Simulation summary

Compound, System, Method, Remark, Initial-state shift in the 1s binding energy of one nitrogen atom caused by the defect centered 1.0 Å away [eV], Initial-state shift in the 2p binding energy of one gallium atom caused by the defect centered 2.0 Å away [eV], Initial-state shift in the 2p binding energy of one gallium atom caused by the defect centered 2.3 Å away [eV], Initial-state shift in the 2p binding energy of one gallium atom caused by the defect centered 2.4 Å away [eV], Initial-state shift in the 1s binding energy of one nitrogen atom caused by the defect centered 2.5 Å away [eV], Initial-state shift in the 2p binding energy of one gallium atom caused by the defect centered 2.6 Å away [eV]
Al2O3 on GaN(0001), "interstitial H (charge +1; 2.2 Å into the GaN from the interface at the Ga face (0001) of GaN; nearest its centre are H at 0.0 Å, N at 1.0 Å and Ga at 2.0 Å) in a stack", PBEsol on HSE06 geometries, atoms' shifts narrowly missed their lab check; one small model of the interface; the glass has partly ordered, 0.75, 1.23, 0.35, 0.39, 0.67, 0.45